cubic NaPd2Pb in Fm-3m, cubic, (111) slab
functional: r2SCAN+rVV10
electron work function: 2.6 eV

tetragonal SrCuN in P42/mmc, tetragonal, (101) slab
functional: DFT-r2SCAN
electron work function: 2.9 eV

trigonal Ti2WCo9 in P-3m1, trigonal, (20-21) slab
functional: DFT-r2SCAN
electron work function: 5.0 eV

trigonal Ni9Sn in P-3m1, trigonal, (0001) slab
functional: DFT-r2SCAN
electron work function: 4.6 eV